Simulation summary

- a 3-atom Zn cluster on bare RuAl(110), unreacted with the surface: r2SCAN+rVV10 (remark: this method missed its lab check; the slab's magnetism may be an artefact) flat-lying to heaped or upright conversion energy 1.54 eV
- (01-12) GaF3 with one additional GaF3 unit, reaction Ga(C2H5)2* + F* → GaF(C2H5)2(g) at the added Ga atom (originally bonded to 6 F), 2.01 nm² slab cell: RPBE//r2SCAN+rVV10 (remark: not checked against measurements) desorption energy of the volatile etch product 1.32 eV
- hydroxylated alpha-phase Al2O3 (0001) with 15.3 × 10¹⁴ bridging OH groups per cm², O atom (in C4H10AlO4; bonded to 2 O) of the adsorbed product of the step O-AlMe(OiPr)* + O3 → O-AlMe(OCMe2-OOOH)* (earlier: AlMe2(OiPr) monomer binds at O-H and loses Me as CH4), adsorbed at an areal density of 0.73/nm²: r2SCAN on r2SCAN+rVV10 geometries (remark: the product may have lower forms) ground-state q_Bader(O) -0.07 e
- Ti2N (P4_2/mnm), bound Ar–vacancy pair, with the vacancy on the Ti site,, argon with 4 N and 5 Ti in its coordination shell: RPBE on rescaled r2SCAN geometries (remark: not checked against measurements) binding energy Eb between the vacancy and the Ar interstitial (zero-point vibrations omitted, positive if binding is favourable) 3.59 eV, Ar–vacancy binding energy (relative to interstitial Ar, positive for attraction, with r2SCAN ZPE correction) 3.60 eV
- product complex of the gas-phase protolysis Ru(C2H5)Cp(CO)2 + CH3SH → Ru(C2H5)(CH3S)(CO)2 + CpH, singlet state: PBE0-D3(BJ)//ωB97X-D3(BJ) (remark: not checked against measurements) H − H(separated reactants) at 298 K 57.3 kJ/mol
- reaction Ru(hfac)2(CO)2* → Ru(hfac)2(CO)* + CO* on Ru(0001) precovered with 13.2 Al per nm², 1.59 nm² cell, hfac: hexafluoroacetylacetonate: harmonic transition-state theory on r2SCAN+rVV10//rev-vdW-DF2 (remark: the same calculation in rev-vdW-DF2 missed its lab check on clean surfaces' barriers; the surface itself rearranges; the search may have missed a lower arrangement of the layer; may be too fast, as any rise to the separated fragments isn't counted) reactive sticking coefficient at 300 °C (log10) 0.0
- interstitial boron atom at the commensurate interface between tetragonal WSi2(110) and the Ta-terminated (0001) surface of WC-type TaN, solute coverage 1 atom per 0.71 nm², 4:9 coincidence cell, 0.2° rotation, TaN strained 3.1% and 2.3%: RPBE (remark: the same calculation in r2SCAN missed its lab check; an idealized interface, with no sites tried inside the TaN; the conductor would break within itself first) ΔW_sep per solute atom (Rice-Wang), solute on the TaN fracture surface, negative for embrittlement -0.62 eV
- the aqueous equilibrium [Ge(C6H4O2)(OH)4]²⁻ + C6H6O2 ⇌ [Ge(C6H4O2)2(OH)2]²⁻ + 2 H2O, ligand, in any protonation state: catecholate: r2SCAN-D4/SMD//B3LYP-D4 with no outer waters (remark: not checked against measurements, and ωB97M-V/SMD's mean absolute error on binding constants is 9.3 log units) log10(Keq) at T = 25 °C 11.2
- water-solvated YF2(H2O)-OY(OH)2(H2O), pre-attack state, target bond denoted by the dash: ωB97M-V/SMD//B3LYP-D4 Wiberg bond index (WBI) for the Y-O bond to the departing group 0.49, central Y atomic charge (IAO) 1.68 e, intrinsic atomic orbital (IAO) charge of the departing oxygen -0.84 e, E(HOMO) -10.547 eV, lowest unoccupied molecular orbital (LUMO) energy (state may be diffuse) 0.451 eV
- Si–O bond cleavage in Si(OH)3-OH by F⁻ in aqueous solution, 6 extra explicit H2O, [etchant] = 1 M, associative alternative to the lowest pathway found: ωB97M-V/SMD//B3LYP-D4 (remark: this method missed its lab check) overall free-energy barrier ΔG‡ (25 °C, largest climb from the reactants or any earlier minimum) 68.7 kJ/mol
- nitrided SiO2 on Si-lattice-matched strained Si0.75Ge0.25(110), Si atom (bonded to 1 N at 1.69 Å and 2 Si at 2.31 Å; 1.7 Å from the defect's centre; 1.2 Å into the Si0.75Ge0.25 from the interface) at an N dangling bond (backed by two Si) (charge +1; 0.2 Å into the Si0.75Ge0.25 from the interface) in a stack: HSE06 (remark: one small model of the interface; the defect has rebonded away from its first site) ground-state IAO charge of Si 0.63 e
- interstitial O at the (11-21) twin boundary in WC-type TaN, most stable site, one solute atom per 0.66 nm²: r²SCAN distance between the oxygen solute and its closest tantalum neighbor 1.89 Å, distance between the oxygen solute and its closest nitrogen neighbor 2.25 Å, Q_Bader(O solute) -1.22 e, V_Voronoi of the O solute 9.8 Å³
- wurtzite GaN (P63mc), F on N's site next to Mg on Ga's site, charge 0, spin 1/2, about C1 symmetry, nucleus: Ga with 4 N at 1.94 to 1.95 Å, 3.14 Å from the atom with the most spin: DD-PBE0 on HSE06 geometries (remark: this charge is never the stable one; the isotropic part lacks core polarization) isotropic hyperfine parameter a(⁶⁹Ga) 74.9 MHz, dipolar hyperfine coupling T(⁶⁹Ga) (A∥ = A_iso + 2T) 3.36 MHz
- wurtzite AlN (P63mc), Sc on Al's site next to a vacancy of Al, net spin 2 μB at charge -1 and 1 μB at charge -2: HISS (remark: such barriers missed their lab check, and real ones can be far lower) Marcus electron-capture barrier, q = -1 2.20 eV, Marcus barrier height for hole trapping at the defect with charge -2 1.11 eV
- arsenic vacancy (V_As) in the vicinity of the Al2O3/In0.5Ga0.5As(110) interface, 0.6 Å into the In0.5Ga0.5As from interface 1, the upper (110) face of In0.5Ga0.5As against Al2O3, at a site bonded to 1 Al + 2 Ga + 1 In: HSE06 (remark: one site in one model; includes a wider rearrangement of the stack; not converged with the cell's size; this method missed its lab check; includes rebonding) mass-weighted distortion ΔQ (+1/-1) 31.8 amu^½ Å
- 5-layer stack of MoS2 in AbA BcB CaC AcA BaB stacking, site order: bottom to top, uppercase = anion: optB86b-vdW (remark: not checked against measurements; this method probably binds layers somewhat too strongly) binding energy per pair of adjacent layers 25.26 meV/Å^2
- beta-Si3N4, silicon-site vanadium, charge -1, spin 1, about Cs symmetry, nucleus: Si with 4 N at 1.67 to 1.75 Å, 2.96 Å from the atom with the most spin, mean of 2 alike: HSE06 (remark: the isotropic part lacks core polarization) ²⁹Si HFC Axx (principal value of smallest magnitude) -9.12 MHz, ²⁹Si hyperfine parameter A2 (principal values ordered by magnitude) -9.62 MHz, ²⁹Si A-tensor eigenvalue of greatest magnitude -11.7 MHz
- hydroxylated (001) face of monoclinic-phase ZrO2 bearing 7.5 bridging OH groups per square nanometer, N atom (in C8H24N4Ta; bonded to 2 C and Ta, and to Zr of the surface; one of 2 alike) of the adsorbed product of the step O-H* + Ta(NMe2)5 → O-Ta(NMe2)4* + HNMe2, adsorbed at an areal density of 0.93/nm²: r2SCAN ΔSCF on r2SCAN+rVV10 geometries (remark: not checked against measurements; the product may have lower forms) N 1s binding energy shift with respect to N bonded to 2 C and Ta in gaseous pentakis(dimethylamido)tantalum, average of 5 such atoms -0.26 eV, N 1s ΔEi, initial-state part, relative to N bonded to 2 C and Ta in gaseous Ta(NMe2)5, averaged over 5 such atoms 0.82 eV, screening contribution to the N 1s binding-energy shift relative to N bonded to 2 C and Ta in pentakis(dimethylamido)tantalum vapour, averaged over 5 such atoms -1.08 eV
- SiC (F-43m), O substituting for C at the Si core of the Lomer edge dislocation, Burgers vector 1/2⟨110⟩, line along ⟨110⟩, glide plane (001), core structure: 5/7 ring, one defect per 12.3 Å of line: dielectric-dependent r2SCAN hybrid on r2SCAN geometries (remark: the same calculation in r2SCAN missed its lab check in Si; the crystal between the cell's cores is strongly sheared) binding energy to the dislocation in charge state +2 (positive = attractive) 1.63 eV
- pristine Nb(110) surface, reaction SiH2Cl2 → SiH2Cl* + Cl* (dissociative adsorption), in-plane supercell area 1.23 nm²: rev-vdW-DF2//r2SCAN+rVV10 (remark: not checked against measurements; other bonds change too) energy of reaction, from isolated reactants to product -5.22 eV
- diamond (C), substitutional oxygen atom paired with a substitutional nitrogen atom, charge 0, spin 1/2, about Cs symmetry, nucleus: O with 2 C at 1.39 Å, part of the defect, 2.01 Å from the atom with the most spin: DD-PBE0 on HSE06 geometries ¹⁷O hyperfine coupling (Axx + Ayy + Azz)/3 -214 MHz, electron–nuclear dipolar coupling constant T for ¹⁷O (A∥ = A_iso + 2T) -14.8 MHz, ¹⁷O quadrupolar coupling constant CQ -12.8 MHz, net spin within the atom's Voronoi cell 0.103 electrons
- Si2CN4 (Aea2), silicon-site tungsten: DD-RSH-CAM (remark: the carriers may be the host's own; a charge may not be stable) lower limit of the stable charge states -4 e
- surface reaction CO(ads) → C(ads) + O(ads) on Si-terminated NbSi2(10-12) with 13.7 Si per nm² preadsorbed, slab cell with a surface area of 1.53 nm²: harmonic transition-state theory on rev-vdW-DF2 (remark: this method missed its lab check on clean surfaces' barriers; the layer has a lower arrangement that the search missed; the surface itself rearranges) common logarithm of the rate constant of the back reaction in s⁻¹ per site, at 300 °C and unit coverages -5.2, reactive sticking coefficient at 300 °C (log10) -1.4
- zinc-blende CdTe (F-43m), cadmium-site gold, M_tot = 1 μ_B at q = 0, M_tot = 0 μ_B at q = -1: HSE06 (remark: such values missed their lab check) reorganisation energy λ for q = 0, starting at the q = -1 equilibrium geometry 0.12 eV, HR factor, q = 0, starting at the q = -1 geometry 14, effective phonon energy ħΩ in charge state 0, along the 0/-1 configuration coordinate 7 meV, reorganisation energy λ for q = -1, starting at the q = 0 equilibrium geometry 0.15 eV, HR factor, q = -1, starting at the q = 0 geometry 16, effective phonon energy ħΩ in charge state -1, along the 0/-1 configuration coordinate 8 meV
- hydroxylated bixbyite In2O3(111) with 3.4 bridging OH/nm², reaction O-H* + InMe2(dmp) → O-InMe2* + NMe2Pr (first ligand exchange; dmp = 3-dimethylaminopropyl), in-plane supercell area 1.78 nm²: RPBE//r2SCAN+rVV10 (remark: not checked against measurements; a bond of the adsorbed molecule has already changed) E_ads before reaction (negative = bound) 0.68 eV
- previously adsorbate-free (001) face of monoclinic-phase WO3 in which 0.9 oxygen atoms per nm² have been exchanged for sulfur, 1.08 nm² slab cell: HSE06//r2SCAN+rVV10 shift of the vacuum level from the unmodified surface, relative to the potential deep in the slab -0.26 eV
- O vacancy with 2 N in place of 2 O beside it near the interface of Al2O3 on Al0.25Ga0.75N(0001), amorphous Al2O3 on Al0.25Ga0.75N(0001) (Ga face), interface no. 1, 0.8 Å from the interface into the Al2O3: r²SCAN (remark: one site in one model; a nearby site is lower; a lower state of another sort isn't counted; a lower structure may be missing; not checked against measurements) ΔE_pass vs. N2 and O2 molecules, Fermi level at the Al0.25Ga0.75N midgap (exothermic < 0) 7.00 eV
- SiHCl3* → SiCl3* + H* on Rh(100): rev-vdW-DF2 (remark: not checked against measurements) reaction energy with each species adsorbed separately -1.90 eV
- polar tetragonal (P4mm) BaTiO3(001) slab between the (001) faces of two short-circuited platinum electrodes, film of 17 cation planes ending in TiO2, fcc Pt taking the film's in-plane lattice, abrupt single-domain model, one complete Nb layer replacing the outermost cations at the top interface, top interface at the head of P: PBEsol with a finer k-mesh on r2SCAN+rVV10 geometries (remark: the same calculation in HSE06 missed its lab check; a band edge may be pinned at the Fermi level) electron Schottky barrier height with polarization pointing away from the interface 0.28 eV, electron injection barrier at the electrode to which the polarization points 0.52 eV, Schottky barrier for holes ΦBp (P away from the contact) 1.55 eV, depth of the valence-band maximum below the electrode Fermi level (P toward the interface) 1.31 eV
- gallium zinc oxide (amorphous, 1 Ga per 2 Zn), O atom (neighbours Ga at 1.82 Å (which has 4 O), Ga at 1.89 Å (4 O), Ga at 1.91 Å (4 O); 2.5 Å from the defect) at an O vacancy (charge +2; the missing O was bonded to 2 Ga and 2 Zn; nearest metals Zn at 2.1 Å, Ga at 2.2 Å, Ga at 2.5 Å, Zn at 2.6 Å and Zn at 3.1 Å), spectrum broadened by 1 eV, photon energies calibrated using the experimental ZnO peak: r2SCAN with a full core hole (remark: not checked against measurements; a learned potential made the glass; includes a lasting rearrangement of the glass) maximum cross-section σ_max of the 1st of 2 O K-edge absorption peaks 1.28 Mb, O K-edge XAS peak cross-section (peak 2 of 2) 0.56 Mb
- PtAl2 (Fm-3m), vacancy-assisted beryllium migration, replacing aluminum, with an aluminum-site vacancy as its partner: optB86b-vdW on r2SCAN geometries (remark: the same calculation in r2SCAN missed its lab check) Q at fixed vacancy concentration 0.92 eV
- protonolysis channel of the gas-phase InF3 + CH3C(O)OH reaction leading to In(CH3C(O)O)F2 + HF: transition-state theory with Eckart tunneling on PW6B95-D3(BJ)//ωB97X-D3(BJ) (remark: the same calculation in ωB97M-V missed its lab check on rates; in ωB97M-V at 300 °C it's limited by collisions, so only an upper bound; overstated, as the saddle lies below the reactants) log10 of the bimolecular rate constant in cm³/(molecule·s) at 100 °C (high-pressure limit) -9.5, log10 of the bimolecular rate constant in cm³/(molecule·s) at 200 °C (high-pressure limit) -9.4, log10 of the bimolecular rate constant in cm³/(molecule·s) at 300 °C (high-pressure limit) -9.4, log10 of the bimolecular rate constant in cm³/(molecule·s) at 400 °C (high-pressure limit) -9.4